Simulation summary

[optB88-vdW//rev-vdW-DF2] surface step CH2CHCH(CH2)O* + O* → CH2CCH(CH2)O* + OH* on the (100) face of iridium (remark: the same calculation in rev-vdW-DF2 missed its lab check): activation barrier from the separately adsorbed reactants = 1.21 eV
[rev-vdW-DF2] Al(CH3CH(CH2)CH3)2* + CuCl* → Al(CH3CH(CH2)CH3)2Cl* + Cu* over the η2-CuAl(001) surface terminated by Al and Cu (cell axes b < c < a) (remark: this method missed its lab check): activation barrier from the separately adsorbed reactants = 0.32 eV
[rev-vdW-DF2] the reaction Al(C2H5)3F* + ZrF3* → Al(C2H5)2F* + Zr(C2H5)F3* on Al-terminated D023-ZrAl3(110) (remark: this method missed its lab check; the path's real top is probably higher; only an estimate, as no saddle converged): activation barrier from the separately adsorbed reactants = 0.14 eV
[r2SCAN+rVV10//rev-vdW-DF2] attack of O* on Pt(acac)* forming Pt(CH3C(O)CHC(CH2)O)* and OH* on platinum (111), acac: acetylacetonate (remark: the same calculation in rev-vdW-DF2 missed its lab check; the barrier may be too low, as DFT didn't follow the whole path): activation barrier from the separately adsorbed reactants = 0.98 eV
[RPBE//rev-vdW-DF2] formation of Hhfac* and CH3O* from hfac* and CH3OH* on Rh(100), Hhfac: hexafluoroacetylacetone (enol), hfac: hexafluoroacetylacetonate (remark: a lower minimum lies just before the saddle): activation barrier from the separately adsorbed reactants = 0.28 eV
[rev-vdW-DF2] the reaction AlH3* + NiCl2* → AlH3Cl* + NiCl* on Al-terminated NiAl(100) (remark: this method missed its lab check): activation barrier from the separately adsorbed reactants = 0.52 eV
[r2SCAN+rVV10//rev-vdW-DF2] the reaction CH3OH* + O* → CH3O* + OH* on Ru(10-15) precovered with 8.9 O per nm², 1.35 nm² cell (remark: the same calculation in rev-vdW-DF2 missed its lab check on clean surfaces' barriers; the layer rearranges into a higher form than its reference, and a lower one may exist; the search may have missed a lower arrangement of the layer; a lower minimum lies just before the saddle): activation barrier from the separately adsorbed reactants = 0.05 eV
[r2SCAN+rVV10//rev-vdW-DF2] the reaction Mo(PhEt)2* + O* → Mo(cyclo[C(CHCH3)CHCHCHCHCH])(PhEt)* + OH* on Mo(321) precovered with 7.8 O per nm², 1.67 nm² cell, PhEt: ethylbenzene (remark: the same calculation in rev-vdW-DF2 missed its lab check on clean surfaces' barriers; a pose with a barely broken bond is lower; an adsorbate's ring lies on the surface, and has nearly left its metal; an adsorbed state may be short-lived; the layer rearranges into a higher form than its reference, and a lower one may exist; the barrier may be far too high, as the path may not begin at the reactant's lowest pose; only an estimate, as no saddle converged): activation barrier from the separately adsorbed reactants = 2.08 eV